{"formula": "ordered Hg0.6Zn0.4Te", "sg": "Imm2", "xc": "Stillinger-Weber (force field)", "bulk modulus [GPa]": 46}
{"formula": "CsKBiF6", "sg": "P3m1", "xc": "PBEsol", "density of states within about 0.2 eV of the Fermi level [states/eV per atom]": 0.519}
{"formula": "Al4CO4", "sg": "Cmc2_1", "case": "+1% biaxial strain parallel to (001), zero out-of-plane strain", "xc": "MS-PBEl", "energy relative to the unstrained cell [meV/atom]": 2.281, "mean in-plane stress, positive in tension [GPa]": 3.111}
{"formula": "ZrCu2Ga", "sg": "Fm-3m", "case": "uniaxial strain ε = -2.25% along [111]", "xc": "r2SCAN", "lowest optical phonon at the zone centre (negative if imaginary) [cm⁻¹]": 136.4}
{"formula": "ordered ZnSn0.5Si0.5P2", "sg": "I-4", "xc": "PBEsol", "energy of formation [eV per atom]": -0.25}
{"formula": "RbInO2", "sg": "R3m", "xc": "r2SCAN", "mean electron mass [electron masses]": 0.30}
{"formula": "Ir2Si3", "sg": "P-3m1", "xc": "HSEsol", "lowest optical phonon at the zone centre (negative if imaginary) [cm⁻¹]": 93.12}
{"formula": "HfWSn", "sg": "I4/mmm", "xc": "r2SCAN", "density of states within about 0.2 eV of the Fermi level [states/eV per atom]": 0.442}
{"formula": "LaCo2Ga2B", "sg": "P4/mmm", "case": "shear strain of +3.38% between the [100] and [001] directions", "xc": "LDA", "computed band gap [eV]": 0.00}
{"formula": "As2SSe2", "sg": "Immm", "xc": "PBEsol", "volume [Å³ per atom]": 21.4}
{"formula": "CsVOBr3Cl", "sg": "P1", "xc": "r²SCAN+D3(BJ)-ATM", "remark": "doubtful: it includes the strain energy of another functional's geometry", "energy of mixing from CsVOCl4 and CsVOBr4 in the C2 structure [meV/atom]": -0.256}
{"formula": "ordered Rb0.5Li0.5Br", "sg": "P4/nmm", "xc": "PET-MAD-S 1.6 (machine-learned potential)", "remark": "doubtful: the cell is unstable against strain in DFT", "elastic constant C11 [GPa]": 21.03, "elastic constant C12 [GPa]": 26.86, "elastic constant C13 [GPa]": 4.81, "elastic constant C33 [GPa]": 32.81, "elastic constant C44 [GPa]": 4.58}
{"formula": "NaMoCl6", "sg": "R-3", "xc": "PET-OMat-S (machine-learned potential)", "remark": "without LO-TO splitting", "top optical phonon [cm⁻¹]": 345}
{"formula": "Ru2NiAl3", "sg": "P4/mmm", "xc": "PBEsol", "density of states within about 0.2 eV of the Fermi level [states/eV per atom]": 0.566}
{"formula": "InBNP", "sg": "Pmc2_1", "xc": "r2SCAN", "density of states within about 0.2 eV of the Fermi level [states/eV per atom]": 0.064}
{"formula": "CsLi2SeCl", "sg": "I4mm", "xc": "PET-OMAD-S (machine-learned potential)", "energy of formation [eV per atom]": -1.51}